First-principles data

Si:B ([B] = 10^16 cm⁻³) grown at 1200 °C
functional: VASP (PBEsol)
common logarithm of the number of holes per cubic centimeter: 16.25
decimal logarithm of the solubility in atoms per cubic centimetre: 20.22
thermodynamic supersaturation: -1.50 eV

crystal of GaSb grown under hydrogen at 10^0 bar, anion share 0.5 and a temperature of 700 °C, with zinc doping of 10^20.53 per cm³
functional: our DFT code (r²SCAN)
common logarithm of the number of holes per cubic centimeter: 20.53

GaN: GaN with 2 C and 1 Si added, and 1 Ga and 1 N removed, in charge state +2, structure 6293ea
functional: our DFT code (PBEsol)
E − E_initial: -0.64 eV

10^18.95 cm⁻³ Be-doped GaP from growth at 1000 °C and anion share 0.45
functional: VASP (PBEsol)
common logarithm of the number of holes per cubic centimeter: 18.95
acceptor depth: 0.0392 eV
thermodynamic supersaturation: -0.804 eV

AlSbO4 (P2_12_12, #18)
functional: HSE
calculated energy gap: 4.03 eV

Er2Se2S (Immm, #71), H_{i}
functional: r²SCAN+rVV10, against HSE06's band edges
remark: 4f levels left out
deepest defect level measured from the nearest band edge: 0.16 eV
donor ionization energy ΔE_D from the conduction band edge: 0.16 eV
interstitial hydrogen acceptor energy E_A − E_V: 1.53 eV

CsMgPt5P2 (P4/mmm), (001) surface
functional: r²SCAN+rVV10
electron work function: 1.24 eV

pyrite-type CdO2
functional: r²SCAN+rVV10
formation energy: -0.72 eV per atom

15% MoSe2-alloyed WSe2:Nb (N_Nb = 10^20.67 cm⁻³, T_growth = 1075 °C, anion share = 0.84)
functional: HSE06 with PBEsol spin-orbit shift
acceptor depth: 0.141 eV

Ca4PbI4 (C2/m, #12)
functional: rev-vdW-DF2
V/N: 37.9 Å³/atom

Ba2ZnN2 (I4/mmm), (101) surface
functional: r²SCAN+rVV10
ionisation energy IE at the slab's level of DFT: 1.71 eV
EA (slab functional): 1.04 eV

surface with H2P–Si(O)–Si–F dimers under +0.5% strain
functional: VASP (PBE, half hole)
Si 2p core-level shift of the right atom: 0.92 eV

B2 LiMg (Pm-3m, #221)
functional: r²SCAN+rVV10
density: 1.29 g/cc
cohesive energy (E_coh): 1.77 eV per atom
DOS at the Fermi level: 0.393 per eV per atom

Rh14Cu6Sn9 (C2/m, #12), (001) face
functional: RPBE
adsorption energy of atomic hydrogen at the GGA-RPBE level: -0.24 eV
adsorption energy of atomic carbon at the GGA-RPBE level: 3.13 eV
difference in energy of adsorption (H minus C) at the GGA-RPBE level: -3.37 eV

Ra3Pd8 (P-4m2)
functional: r²SCAN
V/N: 23.2 Å³/atom

RbRh2As2 (I4/mmm, #139)
functional: GGA-PBE
magnetic moment: 0.00 μ_B/atom